First-principles data

Calculations on Zn2IBr5 (C2) with r2SCANh yield a volume of 35.0 Å³ per atom.
With r2SCAN+U, we obtain for monoclinic Ca<sub>2</sub>AgNi<sub>2</sub>(AsO<sub>4</sub>)<sub>3</sub> (#14) a volume of 12.4 Å³ per atom.
With DFT (r2SCAN), we obtain for monoclinic Lu<sub>2</sub>O<sub>2</sub>(O<sub>2</sub>) (#12) a volume of 12.1 Å³ per atom.
With hybrid DFT (HSE06), we obtain for rhombohedral CaSi<sub>2</sub>C<sub>2</sub> (#166) a volume of 12.6 Å³ per atom.
With DFT (r2SCAN), we obtain for monoclinic Be<sub>4</sub>Si<sub>2</sub>PN<sub>7</sub> (#5) a volume of 8.1 Å³ per atom.
Calculations on orthorhombic IrSbS<sub>3</sub> (#62) with HSE06+D3 yield a volume of 18.6 Å³ per atom.
Calculations on TiPtGa (P63/mmc) with DFT (r2SCAN) yield a volume of 15.3 Å³ per atom.
Calculations on trigonal KLi<sub>7</sub>(O<sub>2</sub>)<sub>4</sub> (#164) with DFT (r2SCAN) yield a volume of 9.0 Å³ per atom.
With r2SCAN+rVV10, we obtain for tetragonal InSb<sub>2</sub> (#123) a volume of 28.7 Å³ per atom.
Calculations on monoclinic InTi<sub>2</sub>O<sub>5</sub> (#12) with DFT (r2SCAN) yield a volume of 12.6 Å³ per atom.
Calculations on Pt5HgZn4 (P4/mmm) with DFT (r2SCAN) yield a volume of 14.8 Å³ per atom.
Calculations on orthorhombic LaOs<sub>2</sub>B<sub>2</sub> (#70) with DFT (r2SCAN) yield a volume of 15.4 Å³ per atom.